DFT results

When KTl2Mn2F7 (space group I4/mmm, tetragonal) is calculated with PBE+U, the largest spin moment on one atom is 4.650 μB. We ran PBE+D3(BJ) on MnC2O6 (space group P21/c, monoclinic) (spins ferromagnetic) and found that its largest spin moment on one atom is 2.894 μB.